1. TiCu₅ intermetallic (F4̄3m, No. 216): LDA mean density of states in a window of roughly ±0.4 eV centred on EF 0.602 states/eV per atom
2. Sr4Au2N (I4/mmm), neutral N vacancy, 35-atom cell: rev-vdW-DF2 mean density of states in a window of roughly ±0.4 eV centred on EF 0.503 states/eV per atom
3. Ni₄AuZn₃ intermetallic (Pmma, No. 51), neutral gold antisite on the zinc site (AuZn) (site 2 of 3), 32-atom supercell: HSE06 mean density of states in a window of roughly ±0.4 eV centred on EF 0.320 states/eV per atom
4. Sr₂IrNi intermetallic (R3m, No. 160): r2SCAN+rVV10 mean density of states in a window of roughly ±0.4 eV centred on EF 1.137 states/eV per atom
5. Ti₂Sn₃SSe₉ (P1, No. 1): r2SCAN+D3(BJ) mean density of states in a window of roughly ±0.4 eV centred on EF 0.315 states/eV per atom
6. Hf₂CSb (P6₃/mmc, No. 194), neutral hafnium monovacancy (VHf), 32-atom supercell: HISS mean density of states in a window of roughly ±0.4 eV centred on EF 0.377 states/eV per atom
7. VMo3Ge5Si3 (Pm): rev-vdW-DF2 mean density of states in a window of roughly ±0.4 eV centred on EF 0.272 states/eV per atom
8. Mn₃TeO₈ (P2, No. 3), neutral oxygen monovacancy (VO) (site 4 of 4), 24-atom supercell: HSE06 (remark: doubtful: the cell's symmetry or starting geometry may have kept it from a lower structure) mean density of states in a window of roughly ±0.4 eV centred on EF 0.089 states/eV per atom, near-EF spin polarization 68.08 %, total spin moment per cell 20 μ_B, maximum atom-resolved spin moment 3.500 μ_B
9. Y2Pt2Sn3 (P-1): r2SCAN mean density of states in a window of roughly ±0.4 eV centred on EF 0.473 states/eV per atom
10. Fe6CoPt (I4/mmm), Pd substituting for Pt, 1 in 4: PBEsol mean density of states in a window of roughly ±0.4 eV centred on EF 0.777 states/eV per atom, near-EF spin polarization -34.94 %, total spin moment per cell 72.39 μ_B, maximum atom-resolved spin moment 2.754 μ_B
11. MgRuIrSn intermetallic (F4̄3m, No. 216), substitutional antimony on the tin site (SbSn), Sb doping level: 25%: TPSS mean density of states in a window of roughly ±0.4 eV centred on EF 0.275 states/eV per atom
12. yttrium rhodium nickel boride (YRh₂NiB) (P2/m, No. 10): r2SCAN+rVV10 mean density of states in a window of roughly ±0.4 eV centred on EF 0.140 states/eV per atom
13. hafnium zirconium gold germanide (HfZrAu₂Ge₄) (P4mm, No. 99), neutral gold antisite on the hafnium site (AuHf), 32-atom supercell: HSE06 mean density of states in a window of roughly ±0.4 eV centred on EF 0.318 states/eV per atom
14. CoPt₄Ni₂Cu intermetallic (P4mm, No. 99): r2SCAN mean density of states in a window of roughly ±0.4 eV centred on EF 0.878 states/eV per atom, near-EF spin polarization -52.95 %, maximum atom-resolved spin moment 2.163 μ_B
15. CoNi₅Al₉ intermetallic (R3, No. 146): PBEsol mean density of states in a window of roughly ±0.4 eV centred on EF 0.346 states/eV per atom, E_mix (ref. Co₂Al₃ and Ni₂Al₃, both P3̄m1) -5.332 meV/atom
16. YPd₅Ga intermetallic (P4/mmm, No. 123), neutral yttrium monovacancy (VY), 28-atom supercell: vdW-DF-cx mean density of states in a window of roughly ±0.4 eV centred on EF 0.677 states/eV per atom